## SrTiO3 (amorphous), reaction Ti-O + H2O → Ti-OH + H-O of one molecule with one Ti-O bond, at one 1.83 Å bond picked as typical, with the attacked Ti bonded to 5 O, and the leaving O to 2 Ti and 2 Sr at angles of 90°, 94° and 129° to the bond, with the molecule beside it, before it reacts
r²SCAN+rVV10 results
remark: a learned potential made the glass; other bonds change too
Bader atomic charge Q of the attacked titanium centre: 2.21 e
Bader charge on the leaving O atom: -1.30 e
q_Bader(O of the molecule): -1.39 e
Bader charge on the transferred H atom: 0.65 e